Relaxed structures from a DFT study of interstitial Si near the interface of SiO2 on Si3N4

They can include metastable forms and reference structures, such as a clean host or a free molecule. Learned potentials proposed many of the starting structures, and made any amorphous part.

A periodic cell (H11N81O75Si98, charge -2), relaxed in r2SCAN:
265
Lattice="11.3 0 0 0 11.3 0 0.0291 0.0511 25.4063" pbc="T T T"
O 6.316 10.058 0.109
Si 6.91 8.55 0.226
N 1.793 6.384 0.314
Si 3.246 9.634 0.318
O 10.557 10.517 0.287
O 9.046 5.816 0.43
N 10.729 7.799 0.407
Si 9.666 2.182 0.673
O 5.033 5.835 0.761
N 4.219 8.261 0.779
O 11.124 2.88 0.885
N 1.709 9.172 0.89
Si 1.191 1.95 1.061
Si 6.171 4.726 1.085
N 3.807 11.048 1.077
N 8.348 3.034 1.288
Si 3.515 3.776 1.349
Si 5.544 10.831 1.269
Si 10.045 6.573 1.453
N 6.312 0.961 1.574
O 2.585 2.485 1.674
N 5.133 3.433 1.691
N 9.293 0.784 1.781
N 6.68 7.874 1.793
Si 10.661 11.052 1.863
N 11.233 5.458 2.016
Si 1.554 6.072 1.961
Si 7.811 1.522 2.059
N 0.698 0.816 2.197
N 2.752 4.938 2.321
Si 5.072 8.305 2.343
N 7.14 5.218 2.441
Si 1.346 9.094 2.606
Si 5.547 2.07 2.698
Si 8.065 3.824 2.807
N 11.018 9.692 2.832
N 5.25 9.94 2.764
N 9.187 7.077 2.923
Si 3.796 10.891 2.874
Si 7.434 6.87 2.974
H 10.293 8.998 2.979
N 1.541 7.447 3.091
N 7.106 2.462 3.389
H 3.718 6.714 3.422
N 4.366 1.108 3.548
Si 11.004 4.592 3.493
N 2.416 10.096 3.53
N 4.436 7.388 3.644
N 0.9 3.392 3.718
Si 0.709 1.666 3.807
N 9.495 3.837 3.759
Si 2.441 4.201 3.839
H 9.748 1.926 4.106
N 10.45 1.261 4.398
Si 9.707 6.728 4.589
N 6.846 7.375 4.566
N 3.649 3.428 4.66
N 11.198 5.975 4.655
N 1.975 1.105 4.821
Si 1.441 6.805 4.772
Si 3.556 1.798 4.93
N 2.458 5.508 4.862
Si 5.251 7.164 5.15
Si 1.903 10.696 5.11
N 8.487 5.577 5.167
H 7.381 2.471 5.25
Si 9.027 4.015 5.483
N 0.315 10.44 5.662
Si 10.252 0.346 5.777
Si 7.801 6.88 5.934
N 9.278 7.832 5.853
N 8.041 2.724 5.989
N 4.932 5.657 5.972
Si 3.461 4.711 6.091
N 1.878 7.704 6.192
H 10.976 4.858 6.322
N 3.085 10.18 6.277
N 8.874 10.746 6.284
N 4.168 1.551 6.517
N 5.061 8.273 6.523
N 10.249 4.216 6.613
H 5.541 10.667 6.559
Si 3.361 8.539 6.79
Si 9.266 9.152 6.905
Si 4.276 11.221 7.035
N 10.735 0.914 7.282
N 2.24 5.203 7.448
Si 5.807 5.314 7.426
N 7.021 6.61 7.413
Si 0.349 10.694 7.367
Si 4.349 3.033 7.478
Si 7.412 2.538 7.6
N 6.059 3.597 7.668
N 7.67 9.213 7.743
Si 1.83 6.808 7.75
Si 6.312 8.178 7.844
Si 7.904 10.963 7.782
N 10.748 9.349 7.95
N 6.744 0.96 8.009
N 1.609 0.256 8.148
Si 10.283 3.806 8.236
N 0.617 3.182 8.321
N 3.153 7.747 8.333
Si 0.511 1.531 8.42
N 8.918 2.774 8.508
Si 2.018 4.06 8.692
N 4.911 5.603 8.847
N 4.173 11.081 8.768
N 3.356 3.037 8.926
N 0.59 7.036 8.966
N 8.877 11.21 9.176
Si 0.24 8.685 9.301
Si 5.603 0.589 9.425
Si 4.277 7.053 9.445
N 10.222 4.915 9.54
N 5.584 8.196 9.453
Si 2.561 11.096 9.478
Si 9.365 1.518 9.581
H 5.181 4.944 9.567
N 1.678 9.64 9.89
N 11.033 1.311 9.964
H 9.325 4.994 9.994
N 1.681 4.854 10.206
Si 0.24 5.793 10.172
N 6.486 10.648 10.243
N 5.204 1.77 10.464
Si 3.664 2.321 10.51
N 2.324 1.104 10.702
Si 8.033 11.213 10.654
Si 5.838 9.201 10.818
N 10.865 8.78 10.883
N 8.393 1.621 10.966
H 8.761 7.133 10.965
N 3.822 6.554 11.051
Si 0.619 0.966 11.356
Si 2.874 5.083 11.393
Si 1.125 9.318 11.471
Si 9.931 7.614 11.713
N 3.59 3.57 11.785
N 11.113 6.322 11.803
O 6.985 8.788 11.945
N 4.432 9.239 11.916
N 8.671 10.813 12.236
Si 3.711 7.713 12.315
N 0.874 10.778 12.289
N 1.983 8.103 12.401
Si 9.019 1.239 12.476
N 10.719 1.694 12.586
O 2.166 5.523 12.807
Si 1.08 6.708 12.897
O 5.608 4.814 12.966
Si 7.376 10.021 12.974
N 6.036 11.143 13.038
Si 4.493 3.632 13.26
N 9.573 8.214 13.279
Si 4.566 10.321 13.305
H 10.064 9.096 13.41
O 3.235 11.232 13.524
O 7.973 1.715 13.659
O 5.326 2.345 13.743
N 4.571 7.113 13.801
Si 1.664 10.894 13.775
O 7.401 6.811 13.941
Si 6.442 1.224 13.964
Si 5.946 6.035 13.96
Si 0.041 2.016 14.11
O 1.076 3.255 14.172
O 0.751 6.973 14.486
Si 8.373 8.025 14.479
O 0.906 0.731 14.621
O 3.533 3.966 14.598
O 1.489 9.547 14.621
N 7.536 9.513 14.614
N 4.803 9.616 14.91
O 10.159 2.265 15.172
Si 2.17 3.511 15.347
Si 4.433 8.001 15.279
O 6.132 5.231 15.384
Si 1.432 8.143 15.373
O 6.363 0.583 15.479
Si 6.279 10.24 15.621
O 2.929 7.762 15.893
O 9.101 7.877 15.918
O 2.436 2.123 16.174
O 5.492 7.425 16.398
O 1.401 4.487 16.452
O 0.602 8.471 16.731
Si 10.088 2.137 16.77
Si 6.289 6.048 16.764
O 10.537 6 16.897
O 1.811 10.886 17.11
O 8.719 1.414 17.158
Si 9.272 6.944 17.208
O 6.282 9.911 17.201
Si 1.655 1.203 17.258
O 0.062 1.33 17.316
O 7.808 6.237 17.326
O 10.263 3.59 17.434
Si 0.093 4.743 17.41
Si 1.051 9.628 17.785
O 5.563 5.186 17.896
O 4.642 2.86 18.359
Si 7.845 1.556 18.515
O 7.258 3.082 18.477
O 4.321 9.077 18.521
O 9.653 7.678 18.614
O 11.012 9.944 18.645
Si 5.612 10.485 18.606
O 4.298 0.183 18.659
O 6.697 0.501 18.715
O 2.261 1.685 18.679
Si 5.866 3.846 18.736
O 0.57 4.978 18.938
Si 2.874 8.631 18.865
Si 3.836 1.653 19.068
Si 9.976 8.995 19.493
O 8.935 1.359 19.706
O 8.559 9.658 19.835
O 6.005 9.832 20.082
O 5.927 4.364 20.267
Si 0.807 4.842 20.529
O 4.012 6.208 20.481
O 3.972 1.971 20.647
Si 2.739 7.169 20.68
O 1.99 3.763 20.751
O 10.718 8.796 20.934
Si 7.361 9.831 20.931
O 1.396 6.305 20.995
Si 8.963 0.929 21.258
O 10.735 4.432 21.326
Si 5.078 5.281 21.276
Si 3.223 3.067 21.55
O 10.294 0.055 21.599
O 7.697 11.266 21.656
O 2.992 8.312 21.816
O 8.985 2.365 22.016
O 7.327 8.604 22.009
O 4.214 4.215 22.139
O 6.033 6.255 22.096
Si 10.908 9.945 22.099
O 1.208 10.191 22.307
Si 10.085 3.458 22.494
O 2.641 2.25 22.783
Si 6.943 7.306 22.919
O 11.303 2.556 23.025
Si 2.231 9.134 22.989
O 8.268 6.481 23.365
O 10.201 9.404 23.444
Si 1.44 2.804 23.684
O 9.39 4.253 23.722
O 1.515 4.49 23.701
O 1.283 8.097 23.79
O 3.702 6.438 23.977
O 3.251 9.77 24.07
N 6.155 7.696 24.377
Si 8.412 5.3 24.486
Si 2.559 5.404 24.578
H 9.543 1.758 24.706
O 1.556 1.763 24.914
O 6.977 4.713 25.011
Si 10 9.206 25.046
Si 4.741 7.072 25.104
O 3.371 4.149 25.194
O 8.467 8.849 25.269
Si 1.09 7.915 25.387

A periodic cell (H11N81O75Si98, charge -1, net moment 1 μB), relaxed in r2SCAN:
265
Lattice="11.3 0 0 0 11.3 0 0.0291 0.0511 25.4063" pbc="T T T"
O 6.322 10.133 0.149
Si 6.909 8.619 0.243
N 1.822 6.441 0.343
Si 3.234 9.721 0.326
O 10.549 10.57 0.31
O 9.066 5.814 0.443
N 10.738 7.847 0.429
Si 9.657 2.235 0.68
O 5.018 5.917 0.812
N 4.215 8.351 0.813
O 11.107 2.933 0.946
N 1.7 9.244 0.896
Si 1.178 2.003 1.083
Si 6.152 4.797 1.091
N 3.796 11.137 1.111
N 8.327 3.078 1.288
Si 3.511 3.808 1.349
Si 5.529 10.899 1.294
Si 10.052 6.609 1.436
N 6.289 1.025 1.631
O 2.578 2.528 1.714
N 5.122 3.502 1.743
N 9.284 0.844 1.814
N 6.665 7.962 1.834
Si 10.645 11.106 1.873
N 11.249 5.504 2.026
Si 1.568 6.12 1.97
Si 7.802 1.579 2.074
N 0.693 0.868 2.234
N 2.755 4.953 2.351
N 7.133 5.276 2.445
Si 5.059 8.401 2.369
Si 1.326 9.181 2.585
Si 5.549 2.144 2.739
Si 8.063 3.884 2.792
N 5.229 10.038 2.814
N 9.18 7.107 2.917
H 10.288 9.037 2.941
N 10.999 9.756 2.856
Si 3.782 11.005 2.903
Si 7.422 6.921 2.961
N 1.503 7.534 3.079
N 7.111 2.535 3.414
Si 11.003 4.619 3.472
H 3.656 6.859 3.459
N 2.401 10.175 3.523
N 4.334 1.255 3.652
N 9.508 3.854 3.736
N 4.425 7.471 3.681
Si 0.717 1.691 3.838
N 0.895 3.423 3.757
Si 2.402 4.236 3.86
H 9.733 1.88 4.083
N 10.465 1.288 4.441
Si 9.676 6.723 4.557
N 6.841 7.382 4.588
N 2.43 5.665 4.736
N 11.178 5.999 4.661
Si 1.36 6.919 4.726
N 1.97 1.141 4.908
N 3.453 3.522 5.004
Si 3.537 1.859 5.113
N 8.455 5.558 5.132
Si 1.898 10.715 5.1
H 7.416 2.46 5.191
Si 5.255 7.209 5.159
Si 9.034 4.015 5.448
N 0.326 10.416 5.661
Si 10.274 0.314 5.769
Si 7.796 6.849 5.935
N 9.276 7.784 5.862
N 8.06 2.711 5.951
Si 3.32 4.991 5.968
N 4.879 5.669 6.026
N 1.86 7.711 6.204
N 3.075 10.148 6.243
H 10.89 4.957 6.337
N 8.909 10.69 6.263
H 5.551 10.675 6.424
N 10.203 4.268 6.623
N 5.069 8.278 6.552
N 4.182 1.537 6.691
Si 3.36 8.527 6.797
Si 9.292 9.097 6.896
Si 4.282 11.136 6.977
N 10.732 0.867 7.295
N 2.279 5.184 7.367
Si 5.798 5.28 7.444
N 7.011 6.561 7.411
Si 0.358 10.656 7.367
Si 7.464 2.496 7.54
N 6.064 3.553 7.648
Si 1.823 6.808 7.736
N 7.693 9.171 7.744
Si 7.972 10.908 7.744
N 6.79 0.882 7.912
Si 6.328 8.144 7.861
N 10.756 9.309 7.941
N 1.631 0.229 8.132
Si 4.674 2.563 8.089
Si 10.255 3.797 8.223
N 0.59 3.169 8.262
N 3.164 7.698 8.324
Si 0.525 1.508 8.397
N 8.923 2.728 8.486
Si 1.954 4.079 8.625
N 4.209 10.859 8.702
N 3.268 3.112 8.874
N 4.904 5.554 8.857
N 0.57 6.976 8.924
Si 5.655 0.389 9.238
N 8.876 11.181 9.177
Si 0.233 8.632 9.293
Si 4.292 7.028 9.449
Si 2.584 10.994 9.434
N 5.608 8.161 9.464
Si 9.389 1.484 9.578
N 10.206 4.875 9.551
H 5.262 4.991 9.62
N 5.093 1.879 9.712
N 1.681 9.574 9.857
N 11.069 1.296 9.952
N 1.689 4.854 10.147
H 9.35 4.86 10.086
Si 0.223 5.761 10.177
N 6.463 10.658 10.279
Si 3.56 2.324 10.416
N 2.396 1.032 10.652
Si 8.042 11.199 10.666
Si 5.843 9.161 10.845
N 10.878 8.726 10.873
N 8.405 1.608 10.956
N 3.851 6.514 11.038
H 8.767 7.093 10.972
Si 2.901 5.05 11.342
Si 0.616 0.912 11.366
Si 1.147 9.256 11.458
N 3.652 3.51 11.7
Si 9.933 7.574 11.728
N 11.118 6.276 11.794
O 7.028 8.773 11.914
N 4.443 9.201 11.91
N 0.927 10.736 12.25
N 8.686 10.795 12.223
Si 3.735 7.666 12.323
N 2 8.026 12.345
Si 9.036 1.217 12.48
N 10.74 1.649 12.574
O 2.175 5.44 12.752
O 5.582 4.781 12.947
Si 1.102 6.645 12.889
Si 7.406 9.985 12.984
N 6.055 11.109 12.999
Si 4.491 3.591 13.258
N 9.569 8.175 13.282
Si 4.59 10.282 13.323
H 10.148 8.982 13.496
O 3.264 11.211 13.487
O 7.975 1.696 13.636
O 5.338 2.282 13.628
N 4.59 7.082 13.775
Si 1.699 10.849 13.767
O 7.401 6.778 13.909
Si 6.454 1.18 13.956
Si 5.952 5.995 13.96
Si 0.047 1.962 14.125
O 1.075 3.204 14.169
O 0.754 6.932 14.451
Si 8.371 7.978 14.493
O 1.534 9.473 14.535
O 0.916 0.671 14.588
O 3.518 3.878 14.564
N 7.546 9.48 14.606
N 4.827 9.58 14.9
O 10.145 2.178 15.157
Si 4.439 7.964 15.274
Si 2.158 3.449 15.37
O 6.14 5.177 15.364
Si 1.425 8.106 15.371
O 6.357 0.55 15.452
Si 6.298 10.203 15.646
O 2.931 7.692 15.797
O 9.092 7.835 15.92
O 2.411 2.063 16.182
O 5.532 7.382 16.342
O 1.408 4.458 16.437
O 0.562 8.494 16.662
Si 10.068 2.102 16.774
Si 6.302 5.998 16.756
O 10.562 5.995 16.902
O 8.679 1.414 17.146
O 1.796 10.845 17.11
Si 9.28 6.912 17.226
O 6.34 9.892 17.202
Si 1.637 1.144 17.299
O 0.042 1.302 17.316
O 7.824 6.176 17.299
O 10.261 3.579 17.372
Si 0.102 4.723 17.411
Si 1.108 9.541 17.828
O 5.553 5.16 17.879
O 4.588 2.879 18.401
O 4.37 9.106 18.398
Si 7.798 1.517 18.515
O 7.21 3.047 18.493
O 9.617 7.644 18.635
O 11.015 9.878 18.632
Si 5.532 10.403 18.608
O 4.284 0.197 18.668
O 6.673 0.446 18.717
O 2.228 1.679 18.704
Si 2.923 8.496 18.744
Si 5.836 3.838 18.763
O 0.565 4.926 18.939
Si 3.806 1.645 19.1
Si 9.968 8.979 19.494
O 8.923 1.353 19.684
O 8.55 9.654 19.83
O 5.977 9.808 20.106
O 5.923 4.402 20.277
Si 0.831 4.902 20.532
O 4.025 6.256 20.547
O 3.945 1.973 20.681
Si 2.767 7.276 20.655
O 1.996 3.809 20.799
O 1.413 6.371 20.949
Si 7.349 9.848 20.917
O 10.676 8.795 20.96
Si 8.963 0.941 21.237
O 10.753 4.491 21.346
Si 5.08 5.314 21.302
O 10.296 0.076 21.603
Si 3.231 3.098 21.573
O 7.698 11.282 21.647
O 3.051 8.292 21.922
O 9 2.389 21.986
O 7.326 8.64 22.034
Si 10.904 9.959 22.088
O 4.237 4.228 22.172
O 6.059 6.248 22.159
O 1.201 10.201 22.313
Si 10.076 3.499 22.471
O 2.642 2.301 22.825
Si 6.94 7.35 22.933
Si 2.246 9.166 22.988
O 11.284 2.611 23.061
O 8.277 6.558 23.421
O 10.199 9.446 23.462
Si 1.427 2.858 23.692
O 9.345 4.273 23.708
O 1.506 4.544 23.749
O 1.289 8.143 23.817
O 3.719 6.491 24.014
O 3.233 9.847 24.095
N 6.157 7.76 24.411
Si 8.405 5.337 24.483
Si 2.574 5.455 24.584
H 9.561 1.792 24.721
O 1.537 1.829 24.945
O 6.96 4.775 25.035
Si 4.739 7.147 25.131
Si 10.002 9.255 25.05
O 3.392 4.2 25.207
O 8.477 8.904 25.343
Si 1.099 7.966 25.397

A periodic cell (H11N81O75Si98), relaxed in r2SCAN:
265
Lattice="11.3 0 0 0 11.3 0 0.0291 0.0511 25.4063" pbc="T T T"
O 6.318 10.126 0.142
Si 6.903 8.613 0.243
N 1.816 6.431 0.332
Si 3.237 9.71 0.32
O 10.539 10.566 0.302
O 9.055 5.825 0.434
N 10.735 7.84 0.416
Si 9.655 2.233 0.68
O 5.012 5.903 0.798
N 4.21 8.34 0.809
O 11.108 2.928 0.933
N 1.697 9.239 0.876
Si 1.176 1.996 1.08
Si 6.15 4.788 1.089
N 3.794 11.129 1.098
N 8.326 3.078 1.286
Si 3.508 3.802 1.343
Si 5.528 10.896 1.288
Si 10.047 6.606 1.435
N 6.287 1.021 1.623
O 2.578 2.519 1.704
N 5.119 3.495 1.736
N 9.281 0.842 1.808
N 6.661 7.955 1.829
Si 10.64 11.103 1.87
N 11.243 5.498 2.018
Si 1.562 6.112 1.964
Si 7.799 1.576 2.071
N 0.689 0.862 2.228
N 2.75 4.947 2.342
N 7.13 5.271 2.44
Si 5.056 8.396 2.37
Si 1.323 9.176 2.574
Si 5.546 2.138 2.736
Si 8.06 3.88 2.794
N 10.997 9.749 2.844
N 5.226 10.034 2.805
N 9.176 7.106 2.913
H 10.285 9.032 2.94
Si 3.778 11.002 2.896
Si 7.419 6.915 2.961
N 1.501 7.529 3.069
N 7.107 2.53 3.41
Si 11 4.614 3.469
H 3.649 6.859 3.46
N 2.398 10.169 3.514
N 4.33 1.25 3.645
N 0.892 3.417 3.749
N 9.506 3.849 3.736
N 4.422 7.467 3.68
Si 0.714 1.686 3.835
Si 2.4 4.231 3.855
H 9.732 1.881 4.084
N 10.462 1.281 4.436
Si 9.674 6.72 4.554
N 6.838 7.379 4.586
N 2.429 5.662 4.73
N 11.176 5.996 4.654
Si 1.359 6.915 4.721
N 1.968 1.135 4.902
N 3.45 3.518 5
Si 3.535 1.855 5.11
N 8.451 5.555 5.125
Si 1.895 10.709 5.094
H 7.413 2.456 5.194
Si 5.252 7.205 5.159
Si 9.031 4.014 5.45
N 0.323 10.41 5.658
Si 10.271 0.309 5.766
Si 7.794 6.845 5.933
N 9.274 7.779 5.861
N 8.059 2.709 5.953
Si 3.317 4.987 5.964
N 4.874 5.666 6.027
N 1.859 7.705 6.202
N 3.073 10.144 6.239
H 10.881 4.966 6.341
N 8.908 10.685 6.264
H 5.551 10.671 6.423
N 10.196 4.275 6.628
N 5.067 8.275 6.553
N 4.179 1.534 6.689
Si 3.358 8.524 6.795
Si 9.291 9.093 6.896
Si 4.281 11.131 6.974
N 10.732 0.863 7.292
N 2.276 5.18 7.366
Si 5.794 5.278 7.445
N 7.008 6.558 7.41
Si 0.358 10.653 7.363
Si 7.461 2.494 7.542
N 6.061 3.551 7.65
Si 1.821 6.804 7.735
N 7.692 9.168 7.747
Si 7.972 10.904 7.743
N 6.789 0.878 7.915
Si 6.327 8.142 7.859
N 10.756 9.306 7.942
N 1.629 0.225 8.134
Si 4.672 2.559 8.087
Si 10.251 3.798 8.227
N 0.586 3.167 8.265
N 3.16 7.698 8.325
Si 0.523 1.505 8.394
N 8.921 2.726 8.489
Si 1.952 4.075 8.623
N 4.209 10.854 8.702
N 3.265 3.107 8.874
N 4.9 5.553 8.861
N 0.57 6.973 8.93
Si 5.655 0.386 9.238
N 8.874 11.178 9.179
Si 0.231 8.629 9.294
Si 4.289 7.028 9.449
Si 2.585 10.99 9.432
N 5.607 8.16 9.467
Si 9.388 1.482 9.578
N 10.205 4.871 9.561
H 5.269 4.995 9.624
N 5.092 1.875 9.712
N 1.681 9.572 9.864
N 11.07 1.291 9.952
N 1.69 4.851 10.15
H 9.347 4.857 10.093
Si 0.223 5.757 10.181
N 6.459 10.658 10.29
Si 3.561 2.32 10.414
N 2.397 1.026 10.659
Si 8.043 11.196 10.665
Si 5.844 9.158 10.846
N 10.876 8.723 10.878
N 8.406 1.604 10.96
N 3.85 6.519 11.045
H 8.764 7.088 10.987
Si 2.903 5.05 11.339
Si 0.623 0.907 11.359
Si 1.143 9.255 11.46
N 3.661 3.513 11.699
Si 9.934 7.571 11.733
N 11.121 6.275 11.806
O 7.021 8.772 11.93
N 4.445 9.2 11.922
N 8.685 10.791 12.228
Si 3.728 7.669 12.328
N 0.924 10.731 12.262
N 1.997 8.034 12.366
Si 9.039 1.213 12.48
N 10.744 1.643 12.574
O 2.18 5.439 12.753
Si 1.107 6.642 12.891
O 5.592 4.795 12.953
Si 7.402 9.99 12.987
N 6.052 11.114 13.017
Si 4.502 3.599 13.247
N 9.576 8.176 13.293
Si 4.588 10.284 13.323
H 10.126 9.011 13.475
O 3.263 11.212 13.501
O 7.985 1.689 13.648
O 5.348 2.296 13.64
N 4.568 7.081 13.805
Si 1.699 10.849 13.77
O 7.394 6.791 13.936
Si 6.459 1.188 13.963
Si 5.946 6.003 13.972
Si 0.056 1.964 14.113
O 1.088 3.204 14.156
O 0.8 6.92 14.475
Si 8.375 7.991 14.5
O 0.918 0.672 14.602
O 3.532 3.9 14.558
O 1.552 9.481 14.576
N 7.545 9.49 14.619
N 4.82 9.585 14.911
O 10.161 2.201 15.152
Si 2.171 3.468 15.347
Si 4.447 7.97 15.294
O 6.131 5.19 15.382
Si 1.458 8.1 15.378
O 6.358 0.56 15.467
Si 6.289 10.216 15.64
O 2.95 7.722 15.91
O 9.101 7.857 15.932
O 2.436 2.085 16.169
O 1.416 4.467 16.427
O 5.534 7.4 16.377
O 0.604 8.466 16.701
Si 10.085 2.12 16.762
Si 6.31 6.01 16.767
O 10.572 6.006 16.896
O 8.706 1.421 17.147
O 1.805 10.869 17.107
Si 9.288 6.92 17.224
O 6.29 9.9 17.211
Si 1.654 1.183 17.278
O 0.061 1.322 17.312
O 7.834 6.187 17.31
O 10.268 3.59 17.379
Si 0.109 4.731 17.398
Si 1.047 9.608 17.781
O 5.563 5.179 17.901
O 4.634 2.868 18.389
Si 7.841 1.559 18.516
O 7.252 3.084 18.49
O 4.317 9.086 18.499
O 9.647 7.658 18.629
O 11.003 9.918 18.633
Si 5.607 10.489 18.616
O 4.295 0.189 18.669
O 6.696 0.5 18.705
O 2.256 1.683 18.689
Si 5.864 3.848 18.763
O 0.583 4.946 18.927
Si 2.88 8.632 18.868
Si 3.831 1.655 19.092
Si 9.968 8.985 19.502
O 8.941 1.361 19.695
O 8.551 9.65 19.836
O 5.995 9.837 20.088
O 5.934 4.387 20.286
Si 0.808 4.85 20.525
O 4.019 6.227 20.5
O 3.959 1.97 20.672
Si 2.744 7.184 20.689
O 1.988 3.774 20.773
O 10.714 8.81 20.945
Si 7.355 9.846 20.932
O 1.395 6.32 20.975
Si 8.962 0.945 21.25
O 10.731 4.455 21.323
Si 5.082 5.298 21.297
O 10.293 0.075 21.602
Si 3.222 3.081 21.568
O 7.695 11.284 21.646
O 2.994 8.331 21.826
O 8.982 2.383 22.004
O 7.311 8.634 22.027
O 6.023 6.272 22.138
Si 10.906 9.966 22.099
O 4.213 4.23 22.156
O 1.205 10.216 22.313
Si 10.068 3.486 22.483
O 2.634 2.281 22.813
Si 6.928 7.344 22.937
O 11.286 2.6 23.048
Si 2.236 9.168 22.988
O 8.259 6.535 23.396
O 10.202 9.436 23.457
Si 1.426 2.846 23.692
O 9.354 4.276 23.711
O 1.51 4.533 23.727
O 1.295 8.124 23.795
O 3.708 6.49 23.997
O 3.251 9.817 24.076
N 6.148 7.754 24.406
Si 8.398 5.331 24.483
Si 2.569 5.446 24.579
H 9.555 1.794 24.719
O 1.536 1.817 24.939
O 6.954 4.767 25.026
Si 4.731 7.138 25.129
Si 9.995 9.249 25.053
O 3.386 4.191 25.198
O 8.469 8.889 25.317
Si 1.096 7.957 25.386
